Simulation summary

NiTa2S6 in C2/m, ultrathin sheet, 1-layer / MACE-MPA-0 (machine-learned potential) (remark: doubtful: it includes the strain energy of another functional's geometry) / ΔE_f: -0.8 eV/atom
tripotassium orthovanadate (K3VO4) in I-42m, (100)-oriented surface, 8.3 Å thick film / r²SCAN+rVV10 / surface energy γ: 0.5 J/m2
ZrSnPt3Se10 in P3m1, V_Pt (q = 0) (site 2 of 3), supercell of 45 atoms / HSE12 / density of states within about 0.4 eV of the Fermi energy: 0.203 states/eV per atom
MnCo4Al5 in P4/mmm, (110)-oriented surface, 6.0 Å thick film / MACE-MPA-0 (machine-learned potential) / surface energy γ: 2.0 J/m2
ZnSnAsSb in Cc, Ga_Zn, on 1 of 8 sublattice sites / LDA / calculated gap between the highest occupied and lowest unoccupied levels: 0.000 eV
RbNaHg2Br6 in R-3, (11-20)-oriented surface, 10.7 Å thick film / LDA (remark: doubtful: it includes the strain energy of another functional's geometry) / surface energy γ: 0.2 J/m2
Sn4GeSi7 in Cm, V_Si (q = 0) (site 2 of 7), 36-atom simulation cell, with respect to the elemental phases / GGA-PBEsol (remark: doubtful: it relaxed to a cell whose proportions differ from the given one's by over 8%) / ΔE_f: 1.0 eV
PtAuSn4 in P4/mmm, (101)-oriented surface, 7.6 Å thick film / r²SCAN / average nearest-neighbor distance ⟨d_NN⟩: 2.796 Å / slab thickness between the outermost nuclei: 5.762 Å / shortest interatomic distance: 2.727 Å
ordered Hf0.4Zr0.6C in C2/m / HSE / density of states within about 0.2 eV of the Fermi energy: 0.102 states/eV per atom
FeCo3Ge in Cmcm / PBEsol+DMFT / largest paramagnetic-state d-shell local moment at long times: 2.463 Bohr magnetons / maximum short-time (τ = 0) d-shell moment: 2.692 Bohr magnetons
YbAu2 in I4/mmm, (110)-oriented surface, 12.9 Å thick film / r²SCAN (remark: doubtful) / density of states within about 0.2 eV of the Fermi energy: 3.737 states/eV per atom
CoTl2GeO6 in R3, In_Ge, on 1 of 4 sublattice sites / GGA-PBEsol / substitution energy: 0.7 eV